Computed values

crystal; space group; system; method; remark; result
ordered Hf₀.₅Zr₀.₅O₂; Pc; Al_Hf-La_Hf, polar orthorhombic phase, Hf and Zr in alternate (001) planes, charge -2, atom: O with 1 Al at 1.85 Å, 1 Zr at 2.04 Å and 1 La at 2.31 Å, 1.8 Å from the defect; HSE06 ΔSCF on r2SCAN geometries; such values missed their lab check; "core-level O 1s binding-energy shift (relative to the same site in the perfect crystal) -0.56 eV; core-level O 1s binding-energy shift (relative to the mean over O's sites in the perfect crystal) -0.80 eV"
fluorinated wurtzite ZnO(10-10), with 11.9 F per nm²; -; "O atom (bonded to H and C, and to Zn of the surface; donating an H bond to O) of intact adsorbed EtOH, coverage 0.75 per nm²"; HSE06 ΔSCF on r2SCAN+rVV10 geometries; "not checked against measurements; the surface is metastable, as it has a lower form"; core-level O 1s binding-energy shift (relative to O bonded to H and C in gaseous EtOH) 0.08 eV
o-phase Hf₀.₅Zr₀.₅O₂(100) on an amorphous SiO₂ layer; -; "O atom (bonded to 1 H at 0.96 Å and 1 Si at 1.65 Å with an angle of 115°; bonded to the added H; 1.3 Å into the amorphous SiO2 from the interface) at interstitial H (charge +1; 2.1 Å into the amorphous SiO2 from the interface) in a stack"; PBEsol ΔSCF on HSE06 geometries; "atoms' shifts narrowly missed their lab check; one small model of the interface; the alloy is an ordered stand-in"; "core-level O 1s binding-energy shift (relative to the same atom without the defect) 2.31 eV; initial-state part of the O 1s shift (relative to the same atom without the defect) 1.37 eV; final-state (screening) part of the O 1s shift (relative to the same atom without the defect) 0.94 eV"
monoclinic HfO₂(1̄11) hydroxylated to 2.3 bridged and 2.3 terminal OH groups/nm²; -; "O atom (in MoO2; bonded to Mo, and to Hf of the surface) of the adsorbed product of the step O-H* + O-MoO2Cl* → (O)2MoO2* + HCl (earlier: MoO2Cl2 binds at O-H and loses Cl as HCl), 0.76 nm⁻² coverage"; PBEsol ΔSCF on r2SCAN+rVV10 geometries; "not checked against measurements; the product may have lower forms"; core-level O 1s binding-energy shift (relative to O bonded to Mo in gaseous MoO2Cl2) -3.06 eV
all-amorphous SiO₂-on-InGaZnO₄ stack; -; "added O atom (bonded to 1 O at 1.45 Å, 1 Ga at 1.87 Å and 1 Zn at 2.00 Å; 1.7 Å into the amorphous InGaZnO4 from the interface) at interstitial O (charge 0; 1.7 Å into the amorphous InGaZnO4 from the interface) in a stack"; PBEsol ΔSCF on HSE06 geometries; "atoms' shifts narrowly missed their lab check; one small model of the interface; a final state kept from drawing electrons into an empty level"; "core-level O 1s binding-energy shift (relative to the mean line inside the amorphous InGaZnO4 without the defect) 2.04 eV; initial-state part of the O 1s shift (relative to the mean line inside the amorphous InGaZnO4 without the defect) 1.46 eV; final-state (screening) part of the O 1s shift (relative to the mean line inside the amorphous InGaZnO4 without the defect) 0.58 eV"
ZB gallium arsenide; -; Ga_As-O_As, charge -1, atom: O with 3 Ga at 2.01 to 2.03 Å, part of the defect; r2SCAN ΔSCF; "such values missed their lab check; one k-point can split like atoms by about 0.3 eV"; "core-level O 1s binding-energy shift (relative to O on As's site at charge +1) -0.41 eV; initial-state part of the O 1s shift (relative to O on As's site at charge +1) -0.40 eV; final-state (screening) part of the O 1s shift (relative to O on As's site at charge +1) -0.01 eV"
W(110), with half a layer of O in threefold hollows (2×1); -; "O atom (in ClMoO2; bonded to Mo, and to W of the surface; one of 2 alike) of the adsorbed product of the step MoO2Cl2 → MoO2Cl* + Cl*, coverage 0.88 per nm²"; RPBE ΔSCF on r2SCAN+rVV10 geometries; "not checked against measurements; the product may have lower forms"; core-level O 1s binding-energy shift (relative to O bonded to Mo in gaseous MoO2Cl2, after adding the adsorbate-free surface's work function) -3.29 eV
all-amorphous Al₂O₃-on-InGaZnO₄ stack; -; "O atom (bonded to 1 Al at 1.77 Å, 1 Ga at 1.94 Å and 1 In at 2.19 Å; 2.3 Å from the defect's centre; 0.2 Å into the amorphous InGaZnO4 from the interface) at an O vacancy (charge 0; 0.2 Å into the amorphous InGaZnO4 from the interface) in a stack"; HSE06 ΔSCF; "atoms' shifts narrowly missed their lab check; one small model of the interface"; core-level O 1s binding-energy shift (relative to the mean line inside the amorphous InGaZnO4 without the defect) -0.16 eV
O-enriched TiN(001)/monoclinic HfO₂(010)/TiN(001) heterostructure (O excess of 7.5 nm⁻²); -; "O atom (bonded to 1 H at 1.01 Å, 1 Ti at 2.05 Å and 2 Hf at 2.33 to 2.34 Å; bonded to the added H; 2.2 Å into the monoclinic HfO2(010) from the electrode's outer plane) at H on O's site (2.0 Å into the monoclinic HfO2(010) from the electrode's outer plane) in a stack"; r2SCAN ΔSCF; "atoms' shifts narrowly missed their lab check; one small model of the interface; includes a wider rearrangement of the stack; atoms move off their sites; the shift's zero is unsure by a few tenths of an eV"; core-level O 1s binding-energy shift (relative to the mean line 3 to 5.5 Å from the metal in the monoclinic HfO2(010) without the defect) 0.41 eV
beta-Ga₂O₃ (010) (clean surface); -; "O atom (bonded to C, and to Ga of the surface; O-C 1.25 Å, O-surface Ga 1.98 Å) of intact adsorbed Mo(CO)6, 0.73 nm⁻² coverage"; HSE06 ΔSCF on r2SCAN+rVV10 geometries; "not checked against measurements; the surface is metastable, as it has a lower form"; core-level O 1s binding-energy shift (relative to O bonded to C in gaseous hexacarbonylmolybdenum) -1.66 eV
InGaZnO₄ (amorphous, 6.9 surface OH per nm²); -; "O atom (in C6H19N3OTa; bonded to H and Ta) of the adsorbed product of the step O-Ta(NMe2)4* + H2O → O-Ta(NMe2)3(OH)* + HNMe2 (earlier: Ta(NMe2)5 binds at O-H and loses NMe2 as HNMe2), 0.86 nm⁻² coverage"; PBEsol ΔSCF on r2SCAN+rVV10 geometries; "not checked against measurements; one small patch, and a learned potential made the glass; the surface is metastable, as it has a lower form; the product may have lower forms"; core-level O 1s binding-energy shift (relative to O bonded to 2 H in gaseous H2O) -3.65 eV
hydroxylated hexagonal La2O3(0001), with 10.0 OH per nm²; -; "surface O atom (bonded to 3 La, and to Ti of the adsorbate; 1.0 Å below the adsorbate-free surface's top heavy atom) beside the adsorbed product of the step O-H* + TiCl4 → O-TiCl3* + HCl, coverage 0.83 per nm²"; r2SCAN ΔSCF on r2SCAN+rVV10 geometries; "its lab check passed, but had no case like this; one of several forms of this termination; the surface is metastable, as it has a lower form; the substrate's O line converged slowly; the product may have lower forms; a little less sure, as it converged slowly"; "core-level O 1s binding-energy shift (relative to the substrate's own line) 1.44 eV; final-state (screening) part of the O 1s shift (relative to the substrate's own line) 0.12 eV"
Al₂O₃ film on (0001)-oriented 4H-SiC; -; "O atom (bonded to 3 Al at 1.78 to 1.85 Å; 3.2 Å from the defect's centre; 2.7 Å into the amorphous Al2O3 from the interface at the Si face (0001) of 4H-SiC) at an O vacancy (charge +2; 2.9 Å into the amorphous Al2O3 from the interface at the Si face (0001) of 4H-SiC) in a stack"; PBEsol ΔSCF on HSE06 geometries; "atoms' shifts narrowly missed their lab check; one small model of the interface; includes a wider rearrangement of the stack; atoms move off their sites"; "core-level O 1s binding-energy shift (relative to the same atom without the defect) 0.79 eV; initial-state part of the O 1s shift (relative to the same atom without the defect) 0.72 eV; final-state (screening) part of the O 1s shift (relative to the same atom without the defect) 0.07 eV"
Ru(0001) with 1 ML of H in fcc sites; -; O atom (bonded to S) of intact adsorbed SO2, 0.99 nm⁻² coverage; PBEsol ΔSCF on r2SCAN+rVV10 geometries; "not checked against measurements; a bond of the surface opens"; core-level O 1s binding-energy shift (relative to O bonded to S in gaseous SO2, after adding the adsorbate-free surface's work function) -4.70 eV
non-crystalline In–Ga–Zn oxide with [In]:[Ga]:[Zn] = 1:2:1; -; O atom (neighbours Ga at 1.91 Å (which has 4 O), Ga at 1.92 Å (4 O), In at 2.28 Å (5 O), In at 2.38 Å (6 O)), defect-free, melt-quenched sample 5; HSE06 ΔSCF on r2SCAN geometries; "not checked against measurements; a learned potential made the glass"; core-level O 1s binding-energy shift (relative to its element's mean in the defect-free film) 0.70 eV
amorphous Al2O3 on amorphous InGa3Zn2O8; -; "O atom (bonded to 1 H at 1.00 Å, 1 Ga at 1.84 Å and 1 Zn at 2.02 Å; bonded to the added H; 0.7 Å into the amorphous InGa3Zn2O8 from the interface) at N on O's site with added H (charge +4; spin moment 2 μB; 0.4 Å into the amorphous InGa3Zn2O8 from the interface) in a stack"; PBEsol ΔSCF on HSE06 geometries; "atoms' shifts narrowly missed their lab check; one small model of the interface; the mean of any spin-split line; includes a wider rearrangement of the stack; an unsure alignment"; core-level O 1s binding-energy shift (relative to the mean line inside the amorphous InGa3Zn2O8 without the defect) 1.61 eV
amorphous In₂O₃ (a-In₂O₃); -; "O atom (neighbours In at 2.10 Å (which has 4 O), In at 2.17 Å (5 O), In at 2.24 Å (6 O), In at 2.41 Å (5 O); 2.57 Å from the defect) at an O vacancy (charge +2; the missing O was bonded to 3 In; nearest metals In at 2.2 Å, In at 2.4 Å, In at 2.6 Å, In at 3.0 Å and In at 3.4 Å)"; r2SCAN ΔSCF; "not checked against measurements; a learned potential made the glass; without the cell's charged background, about 0.2 eV higher per unit of positive charge"; core-level O 1s binding-energy shift (relative to its element's mean in the defect-free film) 1.20 eV
Si₀.₅Ge₀.₅(100) with all dimers as OH–Si–Ge–H, alternating in orientation along the row; -; "O atom (in C5H2F6O2; bonded to C, and to Si of the surface; accepting an H bond from O) of reacted hexafluoroacetylacetone (enol) (inserted into a surface Ge-Si bond), 0.82 nm⁻² coverage"; PBEsol ΔSCF on r2SCAN+rVV10 geometries; "not checked against measurements; one random arrangement of the alloy; other products may be lower"; core-level O 1s binding-energy shift (relative to O bonded to C in gaseous Hhfac) -2.24 eV
amorphous In-Ga-Zn oxide (In:Ga:Zn = 5:1:6); -; "O atom (of a hydroxyl; neighbours Zn at 1.96 Å (which has 4 O), Ga at 2.15 Å (5 O), In at 2.31 Å (5 O); H at 0.991 Å; 0.99 Å from the defect) at interstitial H (charge -1; as a hydroxyl; nearest metals Ga at 2.4 Å, In at 2.5 Å, Ga at 2.5 Å, Zn at 2.6 Å and Zn at 2.6 Å)"; HSE06 ΔSCF on r2SCAN geometries; "a learned potential made the glass; it may ionize in a larger cell; metals trap two of the electrons, and in HSE06 such forms are almost never as stable as charge +1; includes a lasting rearrangement of the glass; without the cell's charged background, about 0.2 eV higher per unit of positive charge"; core-level O 1s binding-energy shift (relative to its element's mean in the defect-free film) 1.19 eV
amorphous Al2O3 on amorphous InGaZn4O7; -; "O atom (bonded to 3 Zn at 1.96 to 2.04 Å and 1 In at 2.14 Å; 2.9 Å from the defect's centre; 2.8 Å into the amorphous InGaZn4O7 from the interface) at an O vacancy with added N (charge 0; spin moment 1 μB; 2.2 Å into the amorphous InGaZn4O7 from the interface) in a stack"; PBEsol ΔSCF on HSE06 geometries; "atoms' shifts narrowly missed their lab check; one small model of the interface; the mean of any spin-split line"; core-level O 1s binding-energy shift (relative to the same atom without the defect) -0.09 eV
rutile titanium dioxide; -; Ga_Ti-Mg_Ti, charge -3, atom: O with 1 Ti at 1.79 Å, 1 Ga at 1.93 Å and 1 Mg at 2.02 Å, 1.9 Å from the defect; HSE06 ΔSCF on r2SCAN geometries; such values missed their lab check; core-level O 1s binding-energy shift (relative to the perfect crystal) -0.31 eV
all-amorphous HfO₂-on-SiO₂ stack; -; "O atom (bonded to 3 Hf at 2.04 to 2.11 Å; 3.1 Å from the defect's centre; 2.1 Å into the amorphous HfO2 from the interface) at interstitial H (charge -1; 5.2 Å into the amorphous HfO2 from the interface) in a stack"; HSE06 ΔSCF; "atoms' shifts narrowly missed their lab check; one small model of the interface; includes a wider rearrangement of the stack"; core-level O 1s binding-energy shift (relative to the mean line inside the amorphous HfO2 without the defect) -0.27 eV
clean (111) surface of platinum; -; O atom (bonded to H, and to 2 Pt of the surface) of intact adsorbed OH, 0.94 nm⁻² coverage; PBEsol ΔSCF on r2SCAN+rVV10 geometries; not checked against measurements; core-level O 1s binding-energy shift (relative to O bonded to 2 H in gaseous H2O, after adding the adsorbate-free surface's work function) -3.47 eV
(001)Si/HfO₂ structure; -; "O atom (bonded to 3 Hf at 2.03 to 2.16 Å; 4.6 Å from the defect's centre; 4.4 Å into the amorphous HfO2 from the interface) at a Si dangling bond (backed by three Si) with added O (charge -1; 0.1 Å into the amorphous HfO2 from the interface) in a stack"; HSE06 ΔSCF; "atoms' shifts narrowly missed their lab check; one small model of the interface"; core-level O 1s binding-energy shift (relative to the mean line inside the amorphous HfO2 without the defect) -0.62 eV